intermetallic MnAl (P4/mmm, #123), bismuth replacing manganese, 25% Bi-doped
functional: r²SCAN
density of states within about 0.4 eV of the Fermi energy: 0.564 states/eV per atom
spin polarization around the Fermi energy: -33.24 %
total magnetic moment per cell: 9.371 μ_B
maximum site-projected spin moment: 3.326 μ_B

yttrium manganese platinum silicide Y2MnPt3Si4 (P-4m2, #115)
functional: HSE
density of states within about 0.4 eV of the Fermi energy: 0.346 states/eV per atom

Ti6CoS2 (P31m), neutral S vacancy, 27-atom cell
functional: GGA-PBEsol
density of states within about 0.4 eV of the Fermi energy: 0.937 states/eV per atom

Pt2Ta2SiGe (Pm, #6)
functional: optB86b-vdW
density of states within about 0.4 eV of the Fermi energy: 0.346 states/eV per atom

NbSiC2 (Pmn21, #31), neutral vacant carbon site (next to 3 Nb and 1 Si), periodic cell with 32 atoms
functional: OFR2
density of states within about 0.4 eV of the Fermi energy: 0.428 states/eV per atom

intermetallic MgLa2Y (P4mm, #99), neutral vacant lanthanum site (next to 8 La and 4 Mg), periodic cell with 32 atoms
functional: DFT-LDA
density of states within about 0.4 eV of the Fermi energy: 1.220 states/eV per atom

Al5N4P (I-4m2, #119), neutral vacant phosphorus site, periodic cell with 50 atoms
functional: r²SCAN+rVV10
density of states within about 0.4 eV of the Fermi energy: 0.121 states/eV per atom

zirconium titanium vanadium nitride Zr6TiVN2 (Cm, #8)
functional: r²SCAN
density of states within about 0.4 eV of the Fermi energy: 0.905 states/eV per atom